DFT results

IrFe3Ti2 in P63/mmc was studied in r2SCAN, where its principal component of the electric field gradient at the titanium site equals 0.45 ×10²¹ V/m², its titanium electric field gradient (EFG) asymmetry parameter equals 0.00, its magnitude of the Ti quadrupole coupling constant equals 2.70 MHz, its highest zero-field quadrupole resonance frequency of the Ti nuclei equals 0.579 MHz, its principal component of the electric field gradient at the iron site equals -5.14 ×10²¹ V/m² and its iron electric field gradient (EFG) asymmetry parameter equals 0.85.
Ni6Sr3Sb4P2 in Immm was studied in r2SCAN, where its principal component of the electric field gradient at the antimony site equals 22.6 ×10²¹ V/m², its antimony electric field gradient (EFG) asymmetry parameter equals 0.02, its magnitude of the Sb quadrupole coupling constant equals 296 MHz, its highest zero-field quadrupole resonance frequency of the Sb nuclei equals 88.8 MHz, its principal component of the electric field gradient at the phosphorus site equals 4.80 ×10²¹ V/m² and its phosphorus electric field gradient (EFG) asymmetry parameter equals 0.68.
KCs2SbCl6 in P21/c was studied in r2SCAN+rVV10, where its principal component of the electric field gradient at the cesium site equals 3.07 ×10²¹ V/m², its cesium electric field gradient (EFG) asymmetry parameter equals 0.69, its magnitude of the Cs quadrupole coupling constant equals 0.255 MHz, its highest zero-field quadrupole resonance frequency of the Cs nuclei equals 0.052 MHz, its principal component of the electric field gradient at the potassium site equals -0.27 ×10²¹ V/m² and its potassium electric field gradient (EFG) asymmetry parameter equals 0.25.
PdTi2C in Cmcm was studied in r2SCAN, where its principal component of the electric field gradient at the palladium site equals 3.07 ×10²¹ V/m², its palladium electric field gradient (EFG) asymmetry parameter equals 0.07, its magnitude of the Pd quadrupole coupling constant equals 49.0 MHz, its highest zero-field quadrupole resonance frequency of the Pd nuclei equals 14.7 MHz, its principal component of the electric field gradient at the carbon site equals 0.78 ×10²¹ V/m² and its carbon electric field gradient (EFG) asymmetry parameter equals 0.41.
TlCuZrTe2S in Cmcm was studied in r2SCAN+rVV10, where its principal component of the electric field gradient at the zirconium site equals -2.77 ×10²¹ V/m², its zirconium electric field gradient (EFG) asymmetry parameter equals 0.51, its magnitude of the Zr quadrupole coupling constant equals 11.8 MHz, its highest zero-field quadrupole resonance frequency of the Zr nuclei equals 3.38 MHz, its principal component of the electric field gradient at the tellurium site equals 10.0 ×10²¹ V/m² and its tellurium electric field gradient (EFG) asymmetry parameter equals 0.08.
InMn2AgSe4 in I-42m was studied in r2SCAN+rVV10, where its principal component of the electric field gradient at the silver site equals 0.53 ×10²¹ V/m², its silver electric field gradient (EFG) asymmetry parameter equals 0.00, its principal component of the electric field gradient at the manganese site equals 1.07 ×10²¹ V/m², its manganese electric field gradient (EFG) asymmetry parameter equals 0.00, its magnitude of the Mn quadrupole coupling constant equals 8.55 MHz and its highest zero-field quadrupole resonance frequency of the Mn nuclei equals 2.56 MHz.
SnIr4Sr2Ge3 in P-4m2 was studied in r2SCAN, where its principal component of the electric field gradient at the strontium site equals 2.52 ×10²¹ V/m², its strontium electric field gradient (EFG) asymmetry parameter equals 0.19, its magnitude of the Sr quadrupole coupling constant equals 18.6 MHz, its highest zero-field quadrupole resonance frequency of the Sr nuclei equals 3.09 MHz, its principal component of the electric field gradient at the tin site equals -12.4 ×10²¹ V/m² and its tin electric field gradient (EFG) asymmetry parameter equals 0.00.
Within r2SCAN, Pt5RhSc2 in Pbam is found to have a principal component of the electric field gradient at the rhodium site of -2.70 ×10²¹ V/m² and a rhodium electric field gradient (EFG) asymmetry parameter of 0.15.